Crystal; Symmetry; Case; Theory; Remark; Result; experimental value
beta-Si₃N₄; P6₃/m; (0001) slab, film thickness 7.3 Å; PBE+D3(BJ); doubtful: it includes the strain energy of another functional's geometry; surface energy γ 3.07 J/m2; Si3N4 (phase not stated): mean surface energy = 1.8 J/m² (powder, clean, not oxidised)
Ga₂AlP₂As; P3m1; (11-20) slab, film thickness 7.8 Å; GGA-PBEsol; -; EA 4.27 eV; -
PdTe2; P-3m1; (10-10) surface, 17.7 Å film; RPBE; doubtful: it includes the strain energy of another functional's geometry; surface energy γ 0.17 J/m2; -
ordered Cd₀.₂Zn₀.₈S; Cm; neutral V_Zn defect (site 4 of 4), 30-site supercell, all Δμ = 0 relative to the elemental phases; GGA-PBE; -; formation energy 4.04 eV; -
zinc-blende BN; -; (110) slab, film thickness 9.0 Å; GGA-PBE; -; surface energy γ 2.77 J/m2; -
CdHgZnTe₃; Imm2; (010) slab, film thickness 6.7 Å; PET-OMat-S (machine-learned potential); -; surface energy γ 0.18 J/m2; -
ordered Cd₀.₂₅Zn₀.₇₅S; Amm2; (010) slab, film thickness 9.3 Å; PET-MAD-S 1.6 (machine-learned potential); -; surface energy γ 1.43 J/m2; -
Fe₂B; I4/mcm; (101) slab, film thickness 6.4 Å; r²SCAN; doubtful: it includes the strain energy of another functional's geometry; surface energy γ 2.59 J/m2; -